Calculated properties

Task: estimate the BLYP result for face-centered cubic Au.
Answer: N(E) within ~0.2 eV of EF 0.292 states/eV per atom, mean Fermi velocity ⟨vF⟩ 13.58 10⁵ m/s, Hill-averaged shear modulus GH 23.04 GPa, isotropic Young's modulus in the Voigt–Reuss–Hill (VRH) scheme 65.41 GPa, C11 149.9 GPa and C12 127.4 GPa
In the lab, it shows a shear modulus of 28.5 GPa (polycrystal, hard drawn), a Young's modulus of 79 GPa (fcc, 293 K, annealed), a C11 of 186 GPa (single crystal, 298 K, adiabatic) and a C12 of 157 GPa (fcc, single crystal, 298 K).

Task: estimate the GGA-PBE result for quartz-type GeO2.
Answer: theoretical energy gap 3.2 eV
Experiment gives it a band gap of 6.6 eV (hexagonal, quartz type).

Q: What does rev-vdW-DF2 give for SnGe3O4 (Pm)?
A: The calculated density is 4.969 g/cm³, the nearest-neighbor distance averaged over all atoms is 1.960 Å, the lattice parameter a is 4.638 Å, the b-axis length is 3.145 Å, the c is 9.179 Å and the conventional unit cell angle β is 90.70 deg.

Task: estimate the LDA result for ZrWS2Te2 (No. 187).
Answer: N(E) within ~0.2 eV of EF 0.546 states/eV per atom